We ran ωB97X-D3(BJ) on gaseous Ni(CO)2(NCMe)⁺ (doublet, cation of: (acetonitrile)dicarbonylnickel) and found that its shortest Ni-C distance (center to ligand) is 1.916 Å, its longest Ni-C distance (center to ligand) is 1.943 Å, its Ni-N distance is 1.942 Å, its C-Ni-C angle is 102 degrees, its smallest C-Ni-N angle is 107 degrees and its largest C-Ni-N angle is 151 degrees. When gaseous Ni(MeCp)2 is calculated with PBE0-D3(BJ), the shortest Ni-C distance (centre to ligand) is 2.175 Å, the longest Ni-C distance (centre to ligand) is 2.187 Å, the intrinsic atomic orbital charge on the central Ni is 1.16 e and the Bader charge on the central Ni is 0.84 e. When gaseous Ni(CO)3(CNMe) (name: tricarbonyl(methyl isocyanide)nickel) is calculated with ωB97X-D3(BJ), the shortest Ni-C distance (center to ligand) is 1.825 Å, the longest Ni-C distance (center to ligand) is 1.900 Å, the smallest C-Ni-C angle is 108 degrees and the largest C-Ni-C angle is 110 degrees.